{"formula": "GaGeNaSe4", "sg": "I-4, tetragonal", "xc": "DFT (PBEsol)", "B0 [GPa]": 20}
{"formula": "Y3Zn", "sg": "P4/mmm, tetragonal", "xc": "r2SCAN+SOC", "density of states within about 0.4 eV of the Fermi energy [states/eV per atom]": 1.205}
{"formula": "In3O6Y", "sg": "R3, rhombohedral", "xc": "hybrid DFT (HSE06)", "maximum phonon frequency at Γ (simulation cell) [cm-1]": 611.7, "ΔE_mix vs. R-3c In2O3 and R-3c Y2O3 [meV per atom]": 11.25}
{"formula": "ordered NiGa0.5Al0.5", "sg": "Fm-3m, cubic", "xc": "DFT (r2SCAN)", "density of states within about 0.2 eV of the Fermi energy [states/eV per atom]": 0.406, "average electron speed at the Fermi level [10⁵ m/s]": 7.433, "Hill shear modulus [GPa]": 65.06, "Young's modulus (Voigt–Reuss–Hill average) [GPa]": 173.9, "single-crystal elastic constant C11 [GPa]": 210.9, "single-crystal elastic constant C12 [GPa]": 160.7}
{"formula": "Mg2O3Zn", "sg": "I4/mmm, tetragonal", "case": "at a pressure of 8 GPa", "xc": "DFT (PBEsol)", "calculated band gap Eg [eV]": 2.56}
{"formula": "ordered In0.8Ga0.2As0.2Sb0.8", "sg": "Imm2, orthorhombic", "case": "(001) biaxial strain, ε = -2.4%", "xc": "DFT (PBEsol)", "remark": "without LO-TO splitting", "highest phonon wavenumber at q = 0 (without LO–TO splitting) [cm-1]": 213}
{"formula": "IrPZr", "sg": "F-43m, cubic", "xc": "DFT (r2SCAN)", "hole effective mass (harmonic mean over directions) [m_0]": 0.285, "Hill shear modulus [GPa]": 63.55, "Young's modulus (Voigt–Reuss–Hill average) [GPa]": 170.7, "single-crystal elastic constant C11 [GPa]": 253.7, "single-crystal elastic constant C12 [GPa]": 144.5}
{"formula": "Al4Cu2IrRu", "sg": "P3m1, trigonal", "xc": "optB88-vdW", "density of states within about 0.2 eV of the Fermi energy [states/eV per atom]": 0.446}
{"formula": "Mg2CdZnS4", "sg": "Cm", "xc": "vdW-DF-C09", "hole effective mass (harmonic mean over directions) [m_0]": 0.678}
{"formula": "F2Hg", "sg": "Pnma, orthorhombic", "case": "+2% uniaxial strain parallel to [100]", "xc": "hybrid DFT (HSE06)", "unit-cell edge length a [angstrom]": 6.000, "lattice parameter b [angstrom]": 3.750, "unit-cell parameter c [angstrom]": 7.346, "density [g/cm³]": 9.590, "mean nearest-neighbor separation [angstrom]": 2.306, "minimum first-shell distance around F [angstrom]": 2.293}
{"formula": "HfO6Sc2Zn", "sg": "R-3, rhombohedral", "xc": "MACE-MPA-0 (machine-learned potential)", "lowest zone-center optical phonon frequency (negative if imaginary) [cm-1]": 114.3}
{"formula": "CaO6Ta2", "sg": "P4/mmm, tetragonal", "xc": "SOGGA", "remark": "doubtful", "hole effective mass (harmonic mean over directions) [m_0]": 1.440}
{"formula": "ordered LiIn0.5Al0.5S2", "sg": "I-42m, tetragonal", "xc": "DFT (PBEsol)", "volume [Å³ per atom]": 20.7}
{"formula": "BaSrAlGa3O8", "sg": "P3", "xc": "hybrid DFT (HSE06)", "remark": "doubtful: it includes the strain energy of another functional's geometry", "ΔE_mix vs. P-31m BaSrAl4O8 and P-31m BaSrGa4O8 [meV per atom]": 1.137}
{"formula": "YGe3", "sg": "Cmcm", "case": "+2.4% biaxial strain in the (010) plane", "xc": "hybrid DFT (HSE06)", "lowest zone-center optical phonon frequency (negative if imaginary) [cm-1]": -44.01}
{"formula": "AsLiSr", "sg": "P4/nmm, tetragonal", "xc": "PET-OMat-S (machine-learned potential)", "lowest zone-center optical phonon frequency (negative if imaginary) [cm-1]": 89.56, "lattice thermal conductivity at 300 K, averaged over x, y and z [W/(m K)]": 4.542, "in-plane (⊥ c) lattice thermal conductivity at 300 K [W/(m K)]": 5.193, "c-axis component of the lattice thermal conductivity tensor at 300 K [W/(m K)]": 3.241, "direction-averaged lattice contribution to the thermal conductivity at 300 K with every element isotopically pure [W/(m K)]": 4.661}
{"formula": "CuMgZr", "sg": "P4/nmm, tetragonal", "xc": "r2SCAN+SOC", "volume [Å³ per atom]": 18.6}
{"formula": "Heusler Fe2GaMn", "xc": "HSEsol", "remark": "not the ground state; doubtful", "lowest zone-center optical phonon frequency (negative if imaginary) [cm-1]": -98.40}
{"formula": "F6GeSr", "sg": "R-3m, rhombohedral", "xc": "LDA+U", "remark": "without LO-TO splitting", "highest phonon wavenumber at q = 0 (without LO–TO splitting) [cm-1]": 624}
{"formula": "ordered TlBr0.6I0.4", "sg": "C2/m, monoclinic", "xc": "PET-OMAD-S (machine-learned potential)", "volume [Å³ per atom]": 37.5}
{"formula": "InNi4Sc", "sg": "Cmmm, orthorhombic", "xc": "DFT (PBEsol)", "density of states within about 0.2 eV of the Fermi energy [states/eV per atom]": 0.765}
{"formula": "tetragonal perovskite BaO3Ti", "measured": "smallest direct gap 3.13 eV (tetragonal, single crystal, 298 K, from k^2 extrapolation, optical absorption edge)", "xc": "r2SCAN+D3(BJ)", "calculated direct gap Eg,dir [eV]": 2.659}
{"formula": "L12 Au3Pd", "sg": "Pm-3m, cubic", "xc": "SCAN", "volume [Å³ per atom]": 16.4}
{"formula": "Al4O7Sr", "sg": "C2/c, monoclinic", "case": "(001) biaxial strain, ε = +2%", "xc": "DFT (r2SCAN)", "longest Sr–neighbour distance in the first coordination sphere [angstrom]": 2.765, "out-of-plane strain normal to (001) [%]": -1.298}
{"formula": "AlHfIr2Sr", "sg": "I-4m2, tetragonal", "xc": "DFT (r2SCAN)", "ρ × λ parallel to the c axis [10⁻¹⁶ Ω m²]": 15.69}
{"formula": "AlCo2Si", "sg": "P4/mmm, tetragonal", "xc": "SevenNet-0 (machine-learned potential)", "heat of formation [eV atom⁻¹]": -0.60}
{"formula": "Ba3MgO4", "sg": "Cmmm, orthorhombic", "xc": "DSH", "calculated direct gap Eg,dir [eV]": 4.525}
{"formula": "Al2AsInP2", "sg": "Imm2, orthorhombic", "xc": "CAM-B3LYP", "calculated band gap Eg [eV]": 4.71}
{"formula": "MgMnSn", "sg": "P4/nmm, tetragonal", "xc": "DFT (r2SCAN)", "lowest zone-center optical phonon frequency (negative if imaginary) [cm-1]": 79.22}
{"formula": "GaV", "sg": "Cmcm, orthorhombic", "xc": "MACE-MPA-0 (machine-learned potential)", "volume [Å³ per atom]": 14.1}
{"formula": "MgY2SnO6", "sg": "R-3", "xc": "DFT-LDA", "volume [Å³ per atom]": 12.1}
{"formula": "S4Sn2Te2Zr", "sg": "P3m1, trigonal", "xc": "hybrid DFT (HSE06)", "calculated band gap Eg [eV]": 0.00}